Within rev-vdW-DF2, Pt on Se's site in free-standing monolayer InSe is found to have a stable charge state at midgap Fermi level of 0.00 e.

Within r2SCAN+rVV10, P_S in freestanding 1L WS2 (2H phase, biaxial strain ε = −2%) is found to have a stable charge state at midgap Fermi level of -1 e.